Computed values

InPtSc₂ (P4/mmm, No. 123) | r2SCAN meta-GGA | density: 8.23 g/cm³ | cohesive energy: 4.96 eV/atom | states at Fermi level: 0.694 per eV per atom
KLaO₅W (P2₁2₁2₁, No. 19) | r2SCAN meta-GGA | density: 5.30 g/cm³ | energy above competing phases: 79 meV/atom | cohesive energy: 6.17 eV/atom